Simulation summary

When a (113)-oriented surface of Tb2TiAl9 (P4/mmm, No. 123) is calculated with r²SCAN, the surface energy is 1.26 J/m2.
When Ra4Zr3O10 (I4/mmm) is calculated with r²SCAN, the formation energy is -3.42 eV/atom.
We ran HSE on BaMgO2 (P3121) and found that its formation energy is -2.63 eV/atom.
We ran r²SCAN on Gd2Re3Os (P63/mmc, No. 194) and found that its density is 15.84 g/cm³, its energy above competing phases is 0 meV/atom, its cohesive energy is 6.64 eV/atom and its states at Fermi level is 0.89 per eV per atom.
We ran r²SCAN on Co15B16Sb (Cm) and found that its largest atomic moment is 0.38 μB, its magnetisation is 0.00 T and its size of the spin polarisation at Fermi level is 0.00 %.
When the (0001) surface of hcp Ru (P63/mmc) is calculated with the study of adsorption in HSE06+D4 (starting from r²SCAN's structures), the adsorption energy of CO by HSE06+D4 is -2.25 eV.
When ScZrSe2 (R-3m, No. 166) (spin-restricted) is calculated with r²SCAN, the formation energy is -1.49 eV/atom.
We ran r²SCAN on Nd2OsSi2 (C2/m) and found that its shear modulus is 54 GPa and its Young's modulus is 135 GPa.
We ran r²SCAN on Zr6Ti12O (R-3m, No. 166) and found that its shear modulus is 44 GPa and its Young's modulus is 116 GPa.
We ran r²SCAN on In3AsS2 (Pmma, No. 51) and found that its density is 4.61 g/cm³, its energy above competing phases is 51 meV/atom and its cohesive energy is 3.20 eV/atom.
We ran r²SCAN on Pd2InAl (Fm-3m) and found that its net magnetic moment is 0.00 μB/atom.
We ran the study of a defect (r²SCAN, against HSE06's band edges) on Fe on Mo's site in Zn2Mo3O8 (P63mc) and found that its defect's formation energy in mid-gap, under the growth that favours it is 1.03 eV.
We ran r²SCAN on Li3Rh2Ga (P-3m1, No. 164) and found that its bulk modulus is 71 GPa.
When Cu16Hg7ReSi8Te24S8 (Cm, No. 8) is calculated with r²SCAN (remark: the magnetic order is undecided), the largest atomic moment is 1.35 μB, the magnetisation is 0.00 T, the size of the spin polarisation at Fermi level is 0.00 % and the lead of parallel spins over the best other order is -4 meV per magnetic atom.
We ran the study of a defect (r²SCAN, against HSE06's band edges) on a nitrogen interstitial defect (N_i) in MgCd3O4 (P-43m, No. 215) and found that its defect's formation energy in mid-gap, under the growth that favours it is 3.55 eV and its interstitial's formation energy in mid-gap, from its element is 2.52 eV.
When MgPd5Te (P4/mmm, No. 123) is calculated with r²SCAN, the shear modulus is 50 GPa and the Young's modulus is 133 GPa.